{"compound": "β-Ga2O3", "space_group": "C2/m", "system": "Cr on Ga's site, on the 4i site with 6 O neighbours at a mean 2.00 Å", "method": "r2SCAN with HSE06 band edges", "remark": "less sure for a partly filled d or f shell; the host's gap may be too narrow; this method missed its lab check", "charge-state transition level (+/0) referenced to the VBM [eV]": 1.68, "charge-state transition level (+/0) under the CBM [eV]": 2.51}
{"compound": "two-atom system of uncharged Cu and Kr in free space", "system": "lowest electronic state found, relative to the separated-atom limit", "method": "scalar-relativistic MP2", "remark": "not checked against measurements", "E_int at R = 0.8 Å [eV]": 305.6, "E_int at R = 0.9 Å [eV]": 178.9, "E_int at R = 1 Å [eV]": 109.2, "E_int at R = 1.1 Å [eV]": 68.71, "E_int at R = 1.2 Å [eV]": 43.87, "E_int at R = 1.3 Å [eV]": 28.08}
{"compound": "two-atom system of uncharged V and Ir in free space", "system": "lowest electronic state found, relative to the separated-atom limit", "method": "scalar-relativistic MP2", "remark": "not checked against measurements", "E_int at R = 0.8 Å [eV]": 385.8, "E_int at R = 0.9 Å [eV]": 222.0}
{"compound": "a-Ta2O5 with an OH site density of 4.7 sites/nm²", "system": "MoO2Cl2 adsorbed on a full inhibitor layer of ethanol (bound by EtOH + OH* → C2H5O* + H2O; 4.7 per nm²), less one molecule per cell,, 1.27 nm² slab cell, gas phase at 10 Pa", "method": "transition-state theory on optB88-vdW//r2SCAN+rVV10", "remark": "not checked against measurements; one patch of a glass that a learned potential made; the slab has a lower form; with estimated vibrations", "log10 θ_eq of the intact molecule at 400 °C, neglecting reactions": -6.1}
{"compound": "gas-phase reaction SeMe(vinyl) → SeMe + vinyl", "method": "PBE0-D3(BJ)", "Se-C bond length to the leaving ligand in the reactant [Å]": 1.881, "cumulative Wiberg-Mayer bond order of the leaving ligand to the remaining fragment": 1.08, "relaxed force constant of the bond that breaks [N/m]": 300, "net Bader charge on the leaving group in the reactant [e]": -0.20, "electronic dissociation energy to unrelaxed fragments [kJ mol⁻¹]": 346}
{"compound": "In-Ga-Zn oxide (amorphous, 5:1:6 metal atomic ratio)", "system": "Zn atom (bonded to 4 O at 1.91 to 2.10 Å), non-defective cell, melt-quench realization 1", "method": "HSE06 on r2SCAN geometries", "remark": "such values missed their lab check; a learned potential made the glass", "⁶⁷Zn NQCC (C_Q) [MHz]": 23.0}
{"compound": "a-Al2O3 with an OH site density of 7.2 sites/nm²", "system": "bis(ethylbenzene)molybdenum adsorbed on a full inhibitor layer of butylphosphonic acid (bound by BuPO3H2 + OH* → PC4H10O3* + H2O; 5.4 per nm²), less one molecule per cell,, surface cell area 1.11 nm²", "method": "transition-state theory on rev-vdW-DF2//r2SCAN+rVV10", "remark": "not checked against measurements; crowded by its periodic images; one patch of a glass that a learned potential made; the reference layer relaxed to a lower form; the slab has a lower form; with estimated vibrations", "Arrhenius activation energy for molecular desorption (250 °C) [eV]": 0.73, "lg(k_des/s⁻¹), molecular desorption, T = 150 °C": 9.7, "lg(k_des/s⁻¹), molecular desorption, T = 250 °C": 11.4, "lg(k_des/s⁻¹), molecular desorption, T = 350 °C": 12.5}
{"compound": "amorphous fluorinated silicon oxide (SiOF) with 7 at.% fluorine (simulation cell Si36F8O68)", "system": "one Kr atom, lowest-energy site in one cell, centered 3.07 Å from the nearest atom of the pristine glass, shortest contact Kr–F 3.13 Å", "method": "PBE0-D3(BJ) on r2SCAN+rVV10 geometries", "remark": "not checked against measurements; the glass is a bond-switching model", "energy of solution from the gas phase (negative if energetically favourable) [eV]": -0.28}
{"compound": "an interstitial N2 molecule in amorphous InGaZnO4 of low density (5.53 g/cm³)", "system": "mean over sites beside voids, Fermi level at the conduction band minimum, against N2 gas", "method": "DD-PBE0", "remark": "a learned potential made the glass; not checked against measurements; without dispersion", "energy required to form the defect in charge state 0 [eV]": 0.56}
{"compound": "gaseous Ga2(C2H7N2)2(Me)4 in the saturated vapor over solid Ga2(C2H7N2)2(Me)4 (C2H7N2 has SMILES CN(C)[NH-])", "system": "P-1 phase, molecular solid, 1 formula unit in each primitive cell", "method": "rev-vdW-DF2", "remark": "this method missed its lab check on differences between like compounds; melting and decomposition are ignored; this method overstates metal-organics' vapor pressures, on average over tenfold; this functional's sublimation energies depend on the pseudopotentials", "mole fraction x at the 1 Torr vapor-pressure temperature": 1}
{"compound": "reaction RhF2(NH2)(g) + e⁻ → RhF2⁺(g) + NH2(g) + 2e⁻", "method": "r2SCAN-D4//ωB97X-D3(BJ)", "remark": "not checked against measurements; a ground state's spin is unsure", "0 K thermochemical limit for the reaction [eV]": 12.69}
{"compound": "gas-phase DEA reaction CrO2F + e⁻ → CrOF⁻ + O", "method": "PBE0-D3(BJ)//ωB97X-D3(BJ)", "remark": "not checked against measurements; the double hybrid and the other functionals disagree", "0 K thermochemical limit for the reaction [eV]": 2.67}
{"compound": "polar orthorhombic (Pca21) Hf0.5Zr0.5O2 with Ce on 6.25% of the cation sites", "system": "(111) film at 0% biaxial strain, one quasi-random Hf15Zr15Ce2O64 cell, uniform polarization reversal with oxygen crossing the cation planes, through Pbcm", "method": "r2SCAN+rVV10", "mean distance moved by the anions relative to the cations [Å]": 0.713, "effective charge of an anion over its travel [e]": -2.04}
{"compound": "gaseous TaF5(NHMe2)", "system": "name: (dimethylamine)pentafluorotantalum", "method": "ωB97M-V without VV10//ωB97X-D3(BJ)", "dipole moment [D]": 5.40}
{"compound": "In2I6 sublimation to InI3 vapor (per 1/2 mol of In2I6)", "system": "hypothetical P21/c molecular crystal with 2 formula units in the primitive cell, packing taken from the Ga analog", "method": "PBE0-D4//rev-vdW-DF2", "remark": "the same calculation in rev-vdW-DF2 missed its lab check on differences between like compounds; the real compound may be bridged, and far less volatile", "magnitude of the static lattice energy (vibrations neglected) [kJ mol⁻¹]": 131.7, "solid-to-gas enthalpy change at 298 K [kJ mol⁻¹]": 126.8}
{"compound": "disordered RuO2 layer on Ru(0001), with 3.8 OH per nm² (a model of ruthenium's native oxide) versus amorphous SiO2 with 4.1 OH per nm²", "system": "initial uptake of tricarbonyl(trimethylenemethane)ruthenium with no inhibitor, partial pressure of the precursor: 10 Pa", "method": "transition-state theory on rev-vdW-DF2//r2SCAN+rVV10 (no better than guessing on published processes)", "remark": "this method missed its lab check on sticking probabilities; first steps on ideal surfaces, not a film's selectivity; one patch of a glass that a learned potential made; the reference surface relaxed to a lower form; the slab has a lower form; this approach missed its lab check on selectivity; uptake on oxidised Ru may be too low", "log10(rate on oxidised Ru / rate on SiO2) at 150 °C": 1.5}